formula; symmetry; case; functional; remark; result
GaVCGe; R3m; -; revPBE; -; "DOS within ~0.2 eV of EF 0.618 states/eV per atom; Fermi-surface average of vF 4.069 10⁵ m/s"
Se1 Ta1 Te1; -; free-standing 2D crystal; DFT-PBE; -; DOS within ~0.2 eV of EF 0.923 states/eV per atom
Hg1 Pb1 Se2; R-3m, No. 166; -; DFT (r2SCAN); doubtful; DOS within ~0.2 eV of EF 0.097 states/eV per atom
Al3 B5 C1; Amm2, No. 38; (001)-plane biaxial strain: +3%; SCAN; -; DOS within ~0.2 eV of EF 0.166 states/eV per atom